Calculated properties

According to r2SCAN, RhPd8(110) surface in I4/mmm, tetragonal (thickness t = 5.8 Å) has a mean distance to the closest neighbouring atom of 2.705 Å, a z_max − z_min of the slab's atomic positions of 3.805 Å and a shortest interatomic contact of 2.693 Å.

At the r2SCAN level, Pt6Cu5Sb(001) surface in Immm, orthorhombic (thickness t = 11.9 Å) shows a mean distance to the closest neighbouring atom of 2.619 Å, a z_max − z_min of the slab's atomic positions of 10.16 Å and a shortest interatomic contact of 2.575 Å.

According to r2SCAN, Na2AuCoO4(010) surface in Amm2, orthorhombic (thickness t = 9.0 Å) (remark: not the ground state) has a mean distance to the closest neighbouring atom of 1.968 Å, a z_max − z_min of the slab's atomic positions of 7.082 Å and a shortest interatomic contact of 1.822 Å.

According to HSE06, the (010) surface of LaBiO2Se in P21/m (4.1 Å film) has a mean distance to the closest neighbouring atom of 2.303 Å, a z_max − z_min of the slab's atomic positions of 2.107 Å and a shortest interatomic contact of 2.093 Å.

According to PBEsol, Ca4IrZn(001) surface in C2/c, monoclinic (thickness t = 5.5 Å) has a mean distance to the closest neighbouring atom of 2.716 Å, a z_max − z_min of the slab's atomic positions of 4.738 Å and a shortest interatomic contact of 2.493 Å.

According to r2SCAN, YIrBi(10-10) surface in P-62m, hexagonal (thickness t = 13.1 Å) has a mean distance to the closest neighbouring atom of 2.823 Å, a z_max − z_min of the slab's atomic positions of 11.41 Å and a shortest interatomic contact of 2.709 Å.

At the r2SCAN level, IrPt3Ni3(0001) surface in R-3, rhombohedral (thickness t = 8.6 Å) shows a mean distance to the closest neighbouring atom of 2.561 Å, a z_max − z_min of the slab's atomic positions of 6.566 Å and a shortest interatomic contact of 2.531 Å.

According to r2SCAN, Ta2NbWC4(110) surface in P4mm, tetragonal (thickness t = 4.4 Å) has a mean distance to the closest neighbouring atom of 2.119 Å, a z_max − z_min of the slab's atomic positions of 2.262 Å and a shortest interatomic contact of 2.067 Å.

According to PBEsol, NiAu8(001) surface in I4/mmm, tetragonal (thickness t = 8.0 Å) has a mean distance to the closest neighbouring atom of 2.739 Å, a z_max − z_min of the slab's atomic positions of 5.999 Å and a shortest interatomic contact of 2.643 Å.

At the r2SCAN level, the (010) surface of copper germanium telluride (Cu2GeTe3) in Imm2, orthorhombic (thickness t = 6.3 Å) shows a mean distance to the closest neighbouring atom of 2.515 Å, a z_max − z_min of the slab's atomic positions of 4.543 Å and a shortest interatomic contact of 2.492 Å.

At the r2SCAN level, MgHf4N5(100) surface in I4/m, tetragonal (thickness t = 10.6 Å) shows a mean distance to the closest neighbouring atom of 2.159 Å, a z_max − z_min of the slab's atomic positions of 9.940 Å and a shortest interatomic contact of 2.043 Å.

At the r2SCAN level, the (100) surface of ZrTiCu in P4/nmm (6.1 Å film) shows a mean distance to the closest neighbouring atom of 2.657 Å, a z_max − z_min of the slab's atomic positions of 4.475 Å and a shortest interatomic contact of 2.575 Å.

According to r2SCAN, Pb2CdS3(001) surface in Immm, orthorhombic (thickness t = 12.1 Å) has a mean distance to the closest neighbouring atom of 2.717 Å, a z_max − z_min of the slab's atomic positions of 10.16 Å and a shortest interatomic contact of 2.549 Å.

At the r2SCAN+D3(BJ) level, an atomically thin sheet of ScTeSe4 in C2/m, monoclinic (3 layers thick) (remark: doubtful: the cells may differ in a second way, such as a distortion that only some of them made, so their differences needn't come from the stated change) shows a mean distance to the closest neighbouring atom of 2.663 Å, a z_max − z_min of the atomic positions of 14.56 Å and an average interlayer spacing of 5.670 Å.

At the r2SCAN level, V3Cr(010) surface in Immm, orthorhombic (thickness t = 4.1 Å) shows a mean distance to the closest neighbouring atom of 2.373 Å, a z_max − z_min of the slab's atomic positions of 2.086 Å and a shortest interatomic contact of 2.289 Å.

According to HSE06, Pb2SnSeTe2(11-20) surface in P3m1, trigonal (thickness t = 4.4 Å) has a mean distance to the closest neighbouring atom of 2.893 Å, a z_max − z_min of the slab's atomic positions of 2.211 Å and a shortest interatomic contact of 2.744 Å.

At the HSE06+D3 level, an atomically thin sheet of InSbSe in Pm, monoclinic (1L) shows a mean distance to the closest neighbouring atom of 2.695 Å, a z_max − z_min of the atomic positions of 4.226 Å, a unit cell dimension a of 4.065 Å and a cell length b of 6.855 Å.

According to r2SCAN, Pt2AgGa2(100) surface in P4/mbm, tetragonal (thickness t = 7.4 Å) has a mean distance to the closest neighbouring atom of 2.581 Å, a z_max − z_min of the slab's atomic positions of 5.944 Å and a shortest interatomic contact of 2.511 Å.

According to HSE06, the (11-20) surface of Al4PAsSb2 in P3m1 (10.3 Å film) has a mean distance to the closest neighbouring atom of 2.476 Å, a z_max − z_min of the slab's atomic positions of 9.253 Å and a shortest interatomic contact of 2.282 Å.

According to HSE06, Cs2MoOCl5(100) surface in I4mm, tetragonal (thickness t = 3.6 Å) has a mean distance to the closest neighbouring atom of 2.488 Å, a z_max − z_min of the slab's atomic positions of 3.385 Å and a shortest interatomic contact of 1.660 Å.

According to r2SCAN, FePtCu(010) surface in Imm2, orthorhombic (thickness t = 9.1 Å) has a mean distance to the closest neighbouring atom of 2.573 Å, a z_max − z_min of the slab's atomic positions of 7.254 Å and a shortest interatomic contact of 2.532 Å.

At the r2SCAN level, HfNiSi3(100) surface in Cmmm, orthorhombic (thickness t = 5.8 Å) shows a mean distance to the closest neighbouring atom of 2.328 Å, a z_max − z_min of the slab's atomic positions of 4.143 Å and a shortest interatomic contact of 2.152 Å.

At the r2SCAN level, AuSn(110) surface in P4/mmm, tetragonal (thickness t = 4.9 Å) shows a mean distance to the closest neighbouring atom of 2.907 Å, a z_max − z_min of the slab's atomic positions of 2.826 Å and a shortest interatomic contact of 2.907 Å.

At the r2SCAN level, Sc2HfPd3Ge3(110) surface in Amm2, orthorhombic (thickness t = 3.7 Å) shows a mean distance to the closest neighbouring atom of 2.542 Å, a z_max − z_min of the slab's atomic positions of 3.129 Å and a shortest interatomic contact of 2.424 Å.